First-principles data

Calculations on Cd1 Mg1 O4 Zn2 in Amm2, no. 38 with SevenNet-0 (machine-learned potential) yield a configurational energy (Pm ordering taken as zero) of -0.355 meV per atom.